First-principles data

With HSE, we obtain for K₂TlCrI₆ (R3̄) a sizes of the largest moments within atomic spheres (Cr) of 3.23 μB.